Calculated properties

Task: estimate the HSE06 result for the H-La pair (Hᵢ–La_Hf) in ferroelectric orthorhombic hafnium oxide (lowest formation energy configuration for each q) (remark: not checked against measurements).
Answer: hydrostatic strain-induced shift in formation energy for charge state q = 0 at ΔV/V = -1.5% 314 meV, hydrostatic strain-induced shift in formation energy for charge state q = 0 at ΔV/V = +1.5% -306 meV, change in defect formation energy at -2% biaxial strain in the (001) plane for charge state 0 593 meV, change in defect formation energy at +2% biaxial strain in the (001) plane for charge state 0 -548 meV, change in defect formation energy at -1% strain under uniaxial stress along [100], charge state 0 91 meV and change in defect formation energy at +1% strain under uniaxial stress along [100], charge state 0 -86 meV

Q: What does HSE06 give for the Cr-Zn pair (Crᵢ–Zn_Si) in diamond cubic silicon (Fd3̄m) (lowest formation energy configuration for each q)?
A: The change in defect formation energy at -1.5% volumetric strain under hydrostatic deformation, charge state +1, Fermi level at the VBM is 90 meV, the change in defect formation energy at +1.5% volumetric strain under hydrostatic deformation, charge state +1, Fermi level at the VBM is -89 meV, the E_f(ε) − E_f(0) for charge state q = +1 with EF at the VBM, biaxial strain ε = -2% in the (001) plane, most favorable orientation is 230 meV, the E_f(ε) − E_f(0) for charge state q = +1 with EF at the VBM, biaxial strain ε = +2% in the (001) plane, most favorable orientation is 5 meV, the ΔE_form (-1% strain, uniaxial stress ∥ [110], q = +1, EF at VBM, most stable orientation) is 76 meV and the ΔE_form (+1% strain, uniaxial stress ∥ [110], q = +1, EF at VBM, most stable orientation) is -27 meV.